{"formula": "amorphous-phase InGaZnO₄", "case": "Zn atom (bonded to 4 O; 3.92 Å from the defect) at an O vacancy (charge +2; the missing O was bonded to 1 In and 3 Zn; nearest metals Zn at 2.0 Å, Zn at 2.1 Å, In at 2.3 Å, Zn at 2.6 Å and In at 3.2 Å)", "xc": "LAK on r²SCAN geometries", "remark": "such values missed their lab check; a learned potential made the glass", "⁶⁷Zn quadrupole coupling C_Q (eQV_zz/h) [MHz]": 29.6}